- amorphous Si28.6Ti3.4Sc1.7O66.4: a learned potential density (d) 2.278 g/cm³, number density of atoms 65.291 atoms/nm³, average cation coordination 4.073
- amorphous Co73B20Zr7: DFT-r2SCAN (remark: a learned potential made the glass) volumetric mass density 8.17 g/cm³
- amorphous Ge50As17Se24Te9: r²SCAN+rVV10 (remark: a learned potential made the glass) volumetric mass density 4.98 g/cm³
- glassy hafnium zirconium aluminum oxynitride (Zr/(Hf+Zr+Al) = 0.36, Al/(Hf+Zr+Al) = 0.18, N/(N+O) = 0.13): r²SCAN+rVV10 (remark: a learned potential made the glass) mass per unit volume 7.183 g/cm³, modulus of elasticity in tension 155.277 GPa, average cation CN 5.982, bond length (mean) 2.089 Å, energy of formation ΔE_f -3.324 eV per atom
- glassy Ge0.1As0.31Se0.59: r²SCAN+rVV10 (remark: a learned potential made the glass) mass per unit volume 4.397 g/cm³, modulus of elasticity in tension 16.010 GPa, average coordination number Z 2.510, bond length (mean) 2.418 Å, energy of formation ΔE_f -0.085 eV per atom
- amorphous Ge19Se55Te26: r²SCAN+rVV10 (remark: a learned potential made the glass) volumetric mass density 4.66 g/cm³
- melt-quenched amorphous Fe0.53Ni0.31B0.16: DFT-r2SCAN (remark: a learned potential made the glass) mass per unit volume 7.798 g/cm³, average coordination number Z 12.22, bond length (mean) 2.462 Å, energy of formation ΔE_f 0.009 eV per atom
- glassy Ti0.56Hf0.44O2: r²SCAN+rVV10 (remark: a learned potential made the glass) mass per unit volume 6.534 g/cm³, modulus of elasticity in tension 140.475 GPa, average cation CN 6.041, bond length (mean) 2.023 Å, energy of formation ΔE_f -3.490 eV per atom
- glassy Zr0.72Ti0.18N0.1: DFT-r2SCAN (remark: a learned potential made the glass; some cells are partly ordered) volumetric mass density 6.15 g/cm³
- amorphous As39Ge19S42: r²SCAN+rVV10 (remark: a learned potential made the glass) mass per unit volume 3.619 g/cm³, modulus of elasticity in tension 24.798 GPa, average coordination number Z 2.767, bond length (mean) 2.347 Å, energy of formation ΔE_f -0.100 eV per atom
- glassy silicon aluminum zirconium oxynitride (Al/(Si+Al+Zr) = 0.22, Zr/(Si+Al+Zr) = 0.08, N/(N+O) = 0.44): r²SCAN+rVV10 (remark: a learned potential made the glass) mass per unit volume 3.107 g/cm³, modulus of elasticity in tension 151.133 GPa, average cation CN 4.167, bond length (mean) 1.769 Å, energy of formation ΔE_f -2.144 eV per atom
- amorphous Sb25Ga16Te53Se6: r²SCAN+rVV10 (remark: a learned potential made the glass) mass per unit volume 5.590 g/cm³, modulus of elasticity in tension 22.475 GPa, average coordination number Z 2.823, bond length (mean) 2.764 Å, energy of formation ΔE_f -0.143 eV per atom
- glassy silicon aluminum oxynitride (Al/(Si+Al) = 0.22, N/(N+O) = 0.64): r²SCAN+rVV10 (remark: a learned potential made the glass) volumetric mass density 2.89 g/cm³
- glassy Ti0.65Ga0.13La0.12Hf0.1O1.875: r²SCAN+rVV10 (remark: a learned potential made the glass) volumetric mass density 5.10 g/cm³
- glassy Sn0.49In0.34Mg0.17O1.66: r²SCAN+rVV10 (remark: a learned potential made the glass) volumetric mass density 6.21 g/cm³
- melt-quenched amorphous Fe0.56Ni0.2Nb0.16Co0.08: DFT-r2SCAN (remark: a learned potential made the glass) mass per unit volume 8.241 g/cm³, average coordination number Z 12.645, bond length (mean) 2.630 Å, energy of formation ΔE_f 0.085 eV per atom
- glassy Ge0.17Se0.83: r²SCAN+rVV10 (remark: a learned potential made the glass) volumetric mass density 4.16 g/cm³
- glassy Ge–Te–Se (50 at.% Ge, 30 at.% Te and 20 at.% Se): r²SCAN+rVV10 (remark: a learned potential made the glass) volumetric mass density 5.28 g/cm³
- glassy silicon boron oxynitride (B/(Si+B) = 0.25, N/(N+O) = 0.14): r²SCAN+rVV10 (remark: a learned potential made the glass) mass per unit volume 2.233 g/cm³, modulus of elasticity in tension 72.670 GPa, average cation CN 3.702, bond length (mean) 1.589 Å, energy of formation ΔE_f -2.550 eV per atom
- amorphous Al42Zn28Si24P6 oxide: r²SCAN+rVV10 (remark: a learned potential made the glass) mass per unit volume 3.422 g/cm³, modulus of elasticity in tension 99.310 GPa, average cation CN 4.295, bond length (mean) 1.800 Å, energy of formation ΔE_f -2.712 eV per atom
- glassy silicon barium lanthanum oxynitride (Ba/(Si+Ba+La) = 0.26, La/(Si+Ba+La) = 0.13, N/(N+O) = 0.13): r²SCAN+rVV10 (remark: a learned potential made the glass) mass per unit volume 4.003 g/cm³, modulus of elasticity in tension 66.342 GPa, average cation CN 5.244, bond length (mean) 2.218 Å, energy of formation ΔE_f -2.942 eV per atom
- amorphous Si83La17 oxide: r²SCAN+rVV10 (remark: a learned potential made the glass) mass per unit volume 3.025 g/cm³, modulus of elasticity in tension 67.580 GPa, average cation CN 4.440, bond length (mean) 1.845 Å, energy of formation ΔE_f -3.113 eV per atom
- amorphous La53Ti35Y12 oxide: r²SCAN+rVV10 (remark: a learned potential made the glass) volumetric mass density 5.42 g/cm³
- glassy Zn0.64Sn0.29Ga0.07O1.325: r²SCAN+rVV10 (remark: a learned potential made the glass) mass per unit volume 5.977 g/cm³, modulus of elasticity in tension 103.514 GPa, average cation CN 4.784, bond length (mean) 2.010 Å, energy of formation ΔE_f -1.670 eV per atom